First-principles data

Within SG4, CdCaBaP2 (Cmc21, orthorhombic) (on the lattice of BaCaZnP2) is found to have a direction-averaged hole mass m_h (harmonic mean) of 0.315 mₑ.

MoTi2Ge6 (C222, orthorhombic) was studied in DFT-LDA, where its V/N equals 14.9 Å³ per atom.

GaRhHf (P-62m, hexagonal) was studied in HSE06 hybrid DFT, where its calculated band gap equals 0.00 eV.

Al3CuNi2 (P3m1, trigonal) (on the lattice of Ni2AgAl3) was studied in AM05, where its electronic density of states near the Fermi level (within about 0.2 eV) equals 0.481 states/eV per atom.

SrGeF (R-3m, rhombohedral) (+6.75% shear strain between [1-100] and [11-20]) was studied in MGGAC, where its calculated min. direct gap equals 1.234 eV.

Within HSE06 hybrid DFT, CuAg5Ni4 (P4/mmm, tetragonal) (remark: doubtful: it includes the strain energy of another functional's geometry) is found to have a formation energy of 0.18 eV per atom.

Within r2SCANh, C12H8AuN5O3 (C2, monoclinic) (-1.5% biaxial strain in the (001) plane) is found to have a calculated band gap of 2.14 eV.

C24H28N2O4 (C2/c) was studied in optB88-vdW, where its calculated min. direct gap equals 1.751 eV.

In2AlCu3Ag6 (C2/m, monoclinic) was studied in HSE06 hybrid DFT, where its electronic density of states near the Fermi level (within about 0.4 eV) equals 0.241 states/eV per atom.

Within PET-OMat-S (machine-learned potential), WNb2HfC3 (R3m, rhombohedral) is found to have a V/N of 12.7 Å³ per atom.

ZnCuRhHf (I-4m2, tetragonal) was studied in PET-OMat-S (machine-learned potential), where its elastic stiffness coefficient c44 equals 65.82 GPa and its Poisson's ratio from the Hill-averaged bulk and shear moduli equals 0.414.

Within PET-OMat-S (machine-learned potential), Y4SrS5 (R-3m, rhombohedral) is found to have a formation energy of -2.04 eV per atom.

HfCo2NiO6 (R3, rhombohedral) (+0.8% biaxial strain in the (0001) plane) was studied in PBEsol+U (remark: doubtful: the run may have ended in a false, metastable or unconverged electronic or spin state), where its net magnetization equals 0.36 μB/atom.

Within vdW-DF-cx, La2Ge2Te7 (C2/m, monoclinic) (remark: doubtful: it includes the strain energy of another functional's geometry) is found to have a formation energy of -0.47 eV per atom.

Within AM05, Ta2Mn (I4/mmm) is found to have an electronic density of states near the Fermi level (within about 0.2 eV) of 0.392 states/eV per atom and a ⟨v_F⟩ of 6.184 10⁵ m/s.

Within DFT (PBEsol), TiLi2Na2S2O2 (C2/m, monoclinic) is found to have a formation energy of -1.69 eV per atom.

Within DFT (PBEsol), BaSe2Mo2O11 (Cmc21) (+0.75% biaxial strain in the (010) plane) (remark: doubtful) is found to have a direction-averaged hole mass m_h (harmonic mean) of 3.839 mₑ.

Within DFT (PBEsol), hexagonal tantalum disilicide (-1% uniaxial strain along [11-20]) is found to have an electronic density of states near the Fermi level (within about 0.2 eV) of 0.375 states/eV per atom, an elastic strain energy of 1.742 meV per atom and a uniaxial stress (tension positive) of -3.728 GPa.

RhHfP (Pnma, orthorhombic) (+3% biaxial strain in the (001) plane, other dimensions held) was studied in r2SCAN+SOC, where its elastic strain energy equals 37.88 meV per atom and its average in-plane stress (tensile positive) equals 12.54 GPa.

ordered CGe0.5Si0.5 (R3m, rhombohedral) (at 8 GPa) was studied in r2SCAN+rVV10, where its V/N equals 11.2 Å³ per atom.

Within DFT (PBEsol), AgCuY2Se4 (C2/m, monoclinic) (C2/m order with 100% unlike pairs) is found to have a V/N of 23.6 Å³ per atom.

NiCo2Si2 (R3m, rhombohedral) was studied in HSE12, where its V/N equals 10.4 Å³ per atom.

Within LDA (VWN), Al2YInN4 (P3m1, trigonal) is found to have a calculated band gap of 1.35 eV.

CoNiCu3 (Cm) (+3.6% shear strain between [001] and [010]) was studied in DFT (PBEsol), where its electronic density of states near the Fermi level (within about 0.4 eV) equals 0.704 states/eV per atom, its spin polarisation in the vicinity of the Fermi level equals -47.71 %, its highest spin magnetic moment among all atomic sites equals 1.639 Bohr magnetons, its elastic strain energy equals 5.140 meV per atom and its shearing stress equals 4.167 GPa.

Within r2SCAN+rVV10, Cd2PbSiAs4 (I-42m) is found to have a calculated band gap of 0.00 eV.

Within PET-MAD-S 1.6 (machine-learned potential), Pd3Ge (Pmmn, orthorhombic) is found to have a formation energy of -0.35 eV per atom.

Within DFT-LDA, silicon diselenide (SiSe2) (P-3m1, trigonal) (+1.5% biaxial strain in the (0001) plane) is found to have a direction-averaged hole mass m_h (harmonic mean) of 0.772 mₑ, an elastic strain energy of 5.468 meV per atom and an average in-plane stress (tensile positive) of 2.794 GPa.

Within r2SCAN meta-GGA, CoHfSi (Pnma, orthorhombic) (+5.4% shear strain between [001] and [100]) is found to have an electronic density of states near the Fermi level (within about 0.4 eV) of 0.644 states/eV per atom, an elastic strain energy of 16.34 meV per atom and a shearing stress of 6.679 GPa.

Within r2SCAN meta-GGA, Pb3CdSe2Te2 (R3m, rhombohedral) is found to have a V/N of 30.3 Å³ per atom.

face-centered cubic gold (+1.5% biaxial strain in the (111) plane, other dimensions held) was studied in rSCAN, where its electronic density of states near the Fermi level (within about 0.2 eV) equals 0.276 states/eV per atom, its ⟨v_F⟩ equals 14.20 10⁵ m/s and its average in-plane stress (tensile positive) equals 4.116 GPa.

Within rev-vdW-DF2, W2Re3S6Se4 (Cm) (at 4 GPa) is found to have an electronic density of states near the Fermi level (within about 0.4 eV) of 0.320 states/eV per atom.

Cu3Li (Pm-3m, cubic) was studied in DFT (PBEsol), where its density equals 7.081 g/cm³, its mean nearest-neighbour (NN) spacing equals 2.540 Å, its lattice parameter a equals 3.592 Å and its ⟨d⟩ from the Li site to its 12 NNs equals 2.540 Å.